According to DFT (r2SCAN), Na2LiN9 (sodium lithium nitride) in C2/m has a total (electronic + ionic) dielectric constant of 7.5.
At the DFT (r2SCAN) level, AlAs (aluminum arsenide) (uniaxially strained by +3% along [110]) shows a total (electronic + ionic) dielectric constant of 10.4. As measured, unstrained AlAs (zincblende, F-43m) has a static permittivity of 10.06.
At the DFT-PBEsol level, ordered YAgSe1.5S0.5 in Cm (at 6 GPa) shows a total (electronic + ionic) dielectric constant of 15.0.
According to DFT (r2SCAN), Sr3Ca3SnS8 (strontium calcium tin sulfide) in R-3m (+3% [11-20] uniaxial strain, lateral dimensions fixed) has a total (electronic + ionic) dielectric constant of 10.8.
At the DFT-PBEsol level, Ge2N2O in Cmc21 (uniaxially strained by -2% along [010]) shows a total (electronic + ionic) dielectric constant of 7.6.
According to DFT-PBEsol, ordered Hf0.5Ti1.5SnC3 in P3m1 (remark: doubtful) has a total (electronic + ionic) dielectric constant of 23.3.
According to r2SCAN+D3(BJ)-ATM, Cd2GeSiN4 in I-4 has a total (electronic + ionic) dielectric constant of 11.1.
At the r2SCAN+D3(BJ) level, Ag3VS2Se2 in Cmm2 (remark: doubtful) shows a total (electronic + ionic) dielectric constant of 6.4.